Calculated properties

transition-state theory on RPBE//r2SCAN+rVV10 gives the reaction O-Hf(NEt2)3* + H2O → O-Hf(NEt2)2(OH)* + HNEt2 (co-reactant's ligand exchange; following O-H* + Hf(NEt2)4 → O-Hf(NEt2)3* + HNEt2; the grafted Hf is bonded to two O of the surface) on hydroxylated m-HfO₂(1̄11) (2.3 terminal OH nm⁻², 2.3 bridging OH nm⁻²) (A = 1.31 nm² per surface cell) (remark: r2SCAN+rVV10 missed its lab check on barriers; a higher saddle may lie on the way; the barrier may be largely the molecule's release from another site) a log10(rate/s⁻¹) per free site from the gas at 1 Torr, 300 °C of -7.2, a log10(rate/s⁻¹) per free site from the gas at 1 Torr, 400 °C of -5.8, a log10(k/s⁻¹) from the adsorbed state at 100 °C of -6.5, a log10(k/s⁻¹) from the adsorbed state at 200 °C of -2.4, a log10(k/s⁻¹) from the adsorbed state at 300 °C of 0.2 and a log10(k/s⁻¹) from the adsorbed state at 400 °C of 2.1. PBEsol + Boltzmann transport with a constant relaxation time predicts that orthorhombic LuTe₃ (lutetium tritelluride) (Cmcm, No. 63) (r2SCAN-relaxed structure, a < c < b) (remark: the same calculation in r2SCAN missed its lab check on Hall coefficients for a constant mean free path; without dispersion, so weakly bound layers or chains may lie too far apart; so anisotropic that a polycrystal's value can lie far from the mean; numerically unsure, as it hardly conducts in one direction) has a low-field ordinary Hall constant at 295 K for a field applied along the a direction (positive if hole-like) of -0.649 ×10⁻¹⁰ m³/C, an ordinary R_H at 295 K (H ∥ b, low-field limit, negative if electron-like) of 0.464 ×10⁻¹⁰ m³/C, a R_H (ordinary, B → 0, B ∥ c, T = 295 K, negative if electron-like) of -9.16 ×10⁻¹⁰ m³/C and a directionally averaged low-field Hall coefficient R_0 at T = 295 K of -3.12 ×10⁻¹⁰ m³/C. r2SCAN + a Boltzmann size-effect model gives trigonal In₃Pd₂ (P3̄m1, No. 164) ((0001) surface orientation, [112̄0] transport direction, no grain boundaries, purely diffuse surface scattering) (remark: not checked against measurements; its bulk resistivity comes from a calculation that missed its lab check) a line resistivity at 295 K (5 nm CD, aspect ratio 1) of 32.8 uOhm cm, a line resistivity at 295 K (10 nm CD, aspect ratio 1) of 20.1 uOhm cm and a line resistivity at 295 K (20 nm CD, aspect ratio 1) of 13.7 uOhm cm. transition-state theory on optB88-vdW//r2SCAN+rVV10 gives (diisopropylamino)silane adsorbed on a full inhibitor layer of (dimethylamino)trimethylsilane (bound by SiMe3(NMe2) → SiC5H14N* + ½ H2; 1.9 per nm²) on Ru (0001), bare (A = 1.57 nm² per cell) (remark: not checked against measurements; with estimated vibrations) a common logarithm of k_des in s⁻¹ for the molecularly adsorbed species leaving intact at 150 °C of 10.8, a common logarithm of k_des in s⁻¹ for the molecularly adsorbed species leaving intact at 250 °C of 12.1 and a common logarithm of k_des in s⁻¹ for the molecularly adsorbed species leaving intact at 350 °C of 13.0. a mean-field microkinetic model on rev-vdW-DF2 (worse than guessing on published processes) gives thermal ALD of IrSi on Si-terminated IrSi(011) (axes b < a < c) from Ir(acac)(CO)2, then SiH4 (doses: 10 Pa for 2 s then 100 Pa for 10 s, with 5 s purges, acac: acetylacetonate) (remark: this model missed its lab check; growth from the precursor alone may be false; the precursor already loosens a ligand as it lands; the model has no sink for the precursor's carbon, so any that stays limits growth; saturation is unsure, as dense layers rebuild the surface; unlimited, CVD-like growth from an endless supply of gas, off the film's composition, with solid SiO2 favoured; the amount may depend on the film's assumed reach) a net Ir GPC at 400 °C of 36 atoms/nm² and a net Si GPC at 400 °C of 60 atoms/nm². HSE06 + transition-state theory with a kT/h prefactor gives O vacancy near the amorphous HfO₂/amorphous SiO₂ interface (2.0 Å into the amorphous HfO2 from interface 1, total charge 0, reaction: among the atoms of the O vacancy + H2, a step that breaks Hf-H, Hf-O, Hf-H, Hf-O, Hf-O and Hf-H and forms Hf-O, Hf-H, Hf-O, Hf-O, Hf-O, Hf-O, Hf-H, Hf-H and O-Si) (remark: one path at one site in one model; a more direct path may be much lower; may include a change elsewhere in the stack; not checked against measurements) a log10 k_−1 (k_−1 in s⁻¹, reverse step, ZPE-corrected) at 125 °C of 5.9 and a log10 k_−1 (k_−1 in s⁻¹, reverse step, ZPE-corrected) at 400 °C of 9.0. r2SCAN+rVV10 predicts that a gain peak (mostly the bend of NH bonded to two Si; the lower in wavenumber of 2 such) in the infrared difference spectrum (after less before, reacting groups only, field normal to the surface, 20 cm-1 line width) of the step N-H* + Si(nPr)Cl3 → N-Si(nPr)Cl2* + HCl on β-Si₃N₄(0001) with surface densities of 6.0 nm⁻² for NH₂ and 6.0 nm⁻² for NH (in-plane cell area of 1.5 nm²) (remark: not checked against measurements; the product may have lower forms) has a per-cell gain in infrared absorption intensity, given as that of one equally tall line of 6.0 km/mol. DFT-r2SCAN gives an In atom (with a share of the trapped electrons; neighbours O at 2.23, 2.24 and 2.33 Å; nearest metal Zn at 3.00 Å; 2.3 Å from the defect) at an O vacancy holding one H (charge -1; as H on metal; the missing O was bonded to 3 In and 1 Ga; nearest metals Ga at 2.3 Å, In at 2.3 Å, In at 2.4 Å, In at 2.5 Å and Zn at 3.1 Å) in amorphous In-Ga-Zn-O (In:Ga:Zn = 1:2:1) (remark: such values missed their lab check, which had only other elements; a learned potential made the glass; it may ionize in a larger cell; metals trap two of the electrons, and in HSE06 such forms are almost never as stable as charge +1; includes a lasting rearrangement of the glass) a C_Q (e²qQ/h) of ¹¹⁵In of -274 MHz and an electric field gradient asymmetry parameter of 0.73. r2SCAN+rVV10 gives aniline adsorbed on fluorinated bixbyite In2O3(111), with 3.4 bridging F per nm² (coverage 0.56 per nm², intact) a total Bader charge summed over the adsorbate atoms, net of nuclear charge of 0.17 e and a vacuum level shift ΔE_vac due to adsorption of -0.55 eV. r2SCAN ΔSCF gives an O atom (neighbours Ga at 1.83 Å (which has 4 O), In at 2.11 Å (5 O), In at 2.19 Å (6 O)) in amorphous In-Ga mixed oxide with a molar In-to-Ga ratio of 3:1 (undefected host, quenched structure no. 1) (remark: not checked against measurements; a learned potential made the glass) a ΔBE(O 1s) relative to the O mean in the defect-free film of 0.58 eV. B3LYP-D4/C-PCM gives the intermediate in the aqueous oxidation of the Si-Ge bond of Si(GeH3)(OH)2-GeH3 (a cluster model of SiGe) by peracetic acid with HF (3 further explicit waters, etchant at 1 mol/L, its parts already together, multistep oxidation; at this point: adduct) a r(Si–Ge_leaving) of 2.407 Å. PW6B95-D3(BJ)//ωB97X-D3(BJ) predicts that the gas-phase reaction between SiH₂(CH₃)₂ and OH yielding SiH₂(CH₂)(CH₃) and H₂O by abstraction (remark: the same calculation in ωB97M-V missed its lab check on activation energies) has a ΔH‡(298 K) relative to separated reactants on the doublet surface of -6.1 kJ mol⁻¹. binary-encounter-Bethe (BEB) theory on Hartree-Fock orbitals with an ωB97M-V threshold predicts that gaseous TeI (name: tellurium monoiodide) (remark: not checked against measurements) has an electron-impact total ionization cross section (TICS) at 10 eV of 0.506 Å², an electron-impact total ionization cross section (TICS) at 12 eV of 1.58 Å², an electron-impact total ionization cross section (TICS) at 15 eV of 3.86 Å², an electron-impact total ionization cross section (TICS) at 20 eV of 6.55 Å², an electron-impact total ionization cross section (TICS) at 30 eV of 9.37 Å² and an electron-impact total ionization cross section (TICS) at 50 eV of 10.7 Å². CCSD(T)//ωB97X-D3(BJ) gives the dissociation of an isolated NbO(NH₂) molecule into Nb(NH₂) and O⁻ upon capture of a free electron (remark: not checked against measurements; some of this molecule's thresholds have a large triples correction) a thermodynamic energy threshold E_thr at 0 K of 6.07 eV. ωB97M(2) with measured sublimation enthalpies gives the reaction Rh(C2H4)2Cp(g) + 25/2 N2O(g) → Rh(s) + 2 C2H4(g) + 5 CO2(g) + 25/2 N2(g) + 5/2 H2O(g) (remark: the same calculation in ωB97M-V missed its lab check) a heat of reaction at 298 K (ΔH) of -38.20 eV. B3LYP-D4/C-PCM with no outer waters predicts that aqueous [Cr(NH3)3(OH)(H2O)2]²⁺ (octahedral, quartet) has an O-H bond distance (most positive H) of 0.972 Å, a ZPE correction of 471.4 kJ mol⁻¹ and a coordination number of Cr of 6.